Simulation summary

When a crystalline AlV electrode on a-Al<sub>2</sub>O<sub>3</sub>, with 4.5 O/nm² at the interface is calculated with r2SCAN with HSE06 band edges (remark: a learned potential made the glass; doubtful), the hole injection barrier is 4.549 eV.
We ran r2SCAN with HSE06 band edges on a largely disordered RuZr electrode on a-HfSiO<sub>4</sub>, with 2 O/nm² at the interface (remark: a learned potential made the glass; doubtful) and found that its hole injection barrier is 4.47 eV.
We ran r2SCAN with hybrid band edges on amorphous Sr0.8B0.2O1.1 on GaN (remark: a learned potential made the glass) and found that its valence-band offset ΔE<sub>v</sub> (barrier for holes) is 0.375 eV.
We ran r2SCAN with HSE06 band edges on a FePb electrode on a-SiO<sub>2</sub> (remark: a learned potential made the glass; doubtful) and found that its hole injection barrier is 5.227 eV.
We ran r2SCAN with HSE06 band edges on a largely disordered Cd<sub>3</sub>Pb electrode on a-ZrO<sub>2</sub> (remark: a learned potential made the glass; doubtful) and found that its hole injection barrier is 3.891 eV.
When an InZn electrode on a-Al<sub>2</sub>O<sub>3</sub> is calculated with r2SCAN with HSE06 band edges (remark: a learned potential made the glass; doubtful), the hole injection barrier is 4.568 eV.
We ran r2SCAN with hybrid band edges on a-Hf<sub>0.9</sub>P<sub>0.1</sub>O<sub>2.05</sub> on top of GaN (remark: a learned potential made the glass) and found that its valence-band offset ΔE<sub>v</sub> (barrier for holes) is 1.061 eV.
We ran r2SCAN with HSE06 band edges on crystalline Ru3Pt on amorphous ZrO2 with 2 O/nm² between them (remark: a learned potential made the glass; doubtful) and found that its hole injection barrier is 2.808 eV.
When a MnV electrode on a-HfO<sub>2</sub> is calculated with r2SCAN with HSE06 band edges (remark: a learned potential made the glass; doubtful), the hole injection barrier is 4.03 eV.
When a-Ca<sub>2</sub>Sm<sub>2</sub>O<sub>5</sub> on top of GaN is calculated with r2SCAN with hybrid band edges (remark: a learned potential made the glass; 4f levels left out), the valence-band offset ΔE<sub>v</sub> (barrier for holes) is 0.616 eV.
We ran r2SCAN with HSE06 band edges on largely disordered TcY on amorphous ZrO2 with 2 O/nm² between them (remark: a learned potential made the glass; doubtful) and found that its hole injection barrier is 4.353 eV.
We ran r2SCAN with HSE06 band edges on FePd on amorphous ZrO2 (remark: a learned potential made the glass; doubtful) and found that its hole injection barrier is 3.316 eV.
When a crystalline Nb<sub>3</sub>TaC<sub>4</sub> electrode on a-ZrO<sub>2</sub>, with 2 O/nm² at the interface is calculated with r2SCAN with HSE06 band edges (remark: a learned potential made the glass; doubtful), the hole injection barrier is 3.231 eV.
When a-Nb<sub>0.7</sub>Ta<sub>0.3</sub>O<sub>2.14</sub>N<sub>0.24</sub> on top of 4H-SiC is calculated with r2SCAN with hybrid band edges (remark: a learned potential made the glass), the valence-band offset ΔE<sub>v</sub> (barrier for holes) is 1.557 eV.
When a MoSr electrode on a-ZrO<sub>2</sub> is calculated with r2SCAN with HSE06 band edges (remark: a learned potential made the glass; doubtful), the hole injection barrier is 4.307 eV.
We ran r2SCAN with HSE06 band edges on an Al<sub>3</sub>W electrode on a-HfO<sub>2</sub> (remark: a learned potential made the glass; doubtful) and found that its hole injection barrier is 4.417 eV.